Formula & Space group & Theory & Formation enthalpy [eV/atom] \\
\hline
CsVN$_{2}$ & Cmce & r2SCAN meta-GGA & -0.94 \\